First-principles data

r2SCAN predicts that Au3AgBa4 (Pm) has a barium 5p occupation number per atom of 6.0, a mean energy of the filled barium 5p states measured from the Fermi level of -14.35 eV, a silver 4d occupation number per atom of 9.9, a mean energy of the filled silver 4d states measured from the Fermi level of -5.03 eV, a gold 5d occupation number per atom of 9.8 and a mean energy of the filled gold 5d states measured from the Fermi level of -4.59 eV.
r2SCAN predicts that MgPdSn (P-62m) has a plasma frequency of 5.03 eV, a square root of the mean-square Fermi velocity of 7.99 ×10⁵ m/s, a ρ0λ product of 16.5 ×10⁻¹⁶ Ω m², a minimum plasma energy ħω_p of 4.68 eV, a maximum plasma energy ħω_p of 5.68 eV and a product of resistivity and electron mean free path along the most favourable axis of 12.4 ×10⁻¹⁶ Ω m².
r2SCAN predicts that In3Sr9N2 (P-3m1) (remark: metallic, and in good metals electrons carry most of the heat) has a K/μ of 1.28, a vl of 3.78 km s⁻¹, a transverse elastic wave velocity vt of 2.34 km s⁻¹, a Debye velocity of 2.58 km s⁻¹, a θD of 240 K and a minimum phonon thermal conductivity of 0.46 W/mK.
r2SCAN predicts that Co11Sm3B4 (P6/mmm) has a samarium 5d occupation number per atom of 2.4, a mean energy of the filled samarium 5d states measured from the Fermi level of -2.87 eV, a cobalt 3d occupation number per atom of 7.8, a mean energy of the filled cobalt 3d states measured from the Fermi level of -2.41 eV, a boron 2p occupation number per atom of 2.6 and a mean energy of the filled boron 2p states measured from the Fermi level of -3.96 eV.
r2SCAN gives YRh4Sn3 (R-3m) a tin 5p occupation number per atom of 2.6 and a mean energy of the filled tin 5p states measured from the Fermi level of -4.07 eV.
r²SCAN+rVV10 gives C4H7ClN2Na2O4S (Imma) an effective hole mass parallel to a of 1.4 m0 and a c-axis hole effective mass of 6.7 m0.
r2SCAN predicts that B19 RhMo (Pmma) has an elastic shear modulus of 138 GPa, a tensile modulus of 356 GPa, a ν of 0.29, a calculated density of 11.4 g/cm3, a bulk modulus of elasticity of 287 GPa and an elastic anisotropy (universal index) of 0.25.
r²SCAN+rVV10 shifted to the HSE06 gap predicts that Tl2PbHfS4 (C2/c) has a n at 589 nm along the indicatrix axis 38° from the crystallographic c axis of 3.34, a refractive index along the b axis at 589 nm of 3.42 and a n(589 nm) at 18° from the a axis of 3.44.